{"compound": "zircon-type cerium(IV) orthosilicate", "system": "Al(Si)", "method": "r2SCAN with HSE06 band edges", "unpaired electron count at charge +1": 0.00, "unpaired electron count at charge 0": 1, "unpaired electron count at charge -1": 0.00}
{"compound": "RbY(SeO3)Cl2", "space_group": "P-1", "system": "(010) surface, ending in O over Cl", "method": "DFT (r2SCAN)", "surface relaxation Δz of the outer O atoms (relative to the slab center, outward positive) [Å]": -0.14}
{"compound": "perovskite bismuth indate", "space_group": "Pna2_1, orthorhombic", "system": "V(O), site 4a at 0.17 0.16 0.23", "method": "DD-RSH-CAM", "remark": "further charges may be stable", "transition level (2+/0) above E_v [eV]": 2.83, "transition level (2+/0) below E_c [eV]": 1.97}
{"compound": "Sr2BiScO6", "space_group": "P2_1/c, monoclinic", "system": "F(O), site 4e at 0.18 0.02 0.25, in the growth that favours it most", "method": "r2SCAN with HSE06 band edges", "remark": "further charges may be stable", "formation energy (charge +1, Fermi level at VBM) [eV]": -1.46}
{"compound": "indium orthovanadate-I", "system": "neutral v(In), site 4g at 0 0.19 0, In-rich", "method": "DFT (r2SCAN)", "unrelaxed defect formation energy [eV]": 10.84, "net moment change [μB]": 1}
{"compound": "NaBa3TaO6", "space_group": "R-3c, rhombohedral", "system": "Na(Ba)", "method": "r2SCAN with HSE06 band edges", "zero-phonon line for electron capture in charge state 0 [eV]": 3.87, "lattice relaxation energy for electron capture by the 0 charge state [eV]": 1.18, "⟨ħω⟩ (e⁻ capture, initial q = 0) [meV]": 48, "lower bound to the Huang-Rhys S factor for electron capture at a centre in charge state 0": 24.6, "classical barrier for nonradiative electron capture in the 0 charge state [eV]": 1.54, "luminescence band maximum for radiative capture of an electron by the defect with charge 0 [eV]": 2.69}
{"compound": "Bi2MgO4", "space_group": "C2/m, monoclinic", "system": "Mg(i)", "method": "r2SCAN with HSE06 band edges", "remark": "further charges may be stable", "ZPL position for hole capture by a center of charge +1 [eV]": 2.70, "reorganisation energy λ for hole capture by a centre of charge +1 [eV]": 0.59, "average phonon energy for hole capture in charge state +1 [meV]": 51, "S (Huang–Rhys, lower bound) for h⁺ capture at q = +1": 11.6, "classical NMP hole-capture barrier (initial charge state +1) [eV]": 1.87, "luminescence peak if a centre of charge +1 captures a hole radiatively [eV]": 2.11}
{"compound": "hcp elemental iron", "space_group": "P6_3/mmc, hexagonal", "system": "(0001) surface plane, Fe termination above Fe", "method": "DFT (r2SCAN)", "μ_loc (topmost Fe atoms) [μB]": 2.99}